Calculated properties

Formula & Space group & Method & Result \\
\hline
rhombohedral sodium indium telluride NaInTe$_{2}$ & R$\bar{3}$m, no. 166 & r2SCAN+rVV10 & crystal density 5.49 g/cm3; cohesive energy per atom 2.89 eV atom⁻¹ \\
TiW4C5 & R-3m & DFT-r2SCAN & crystal density 13.51 g/cm3; ΔE vs. competing phases 51 meV per atom; cohesive energy per atom 7.76 eV atom⁻¹; density of states at the Fermi energy 0.15 per eV per atom \\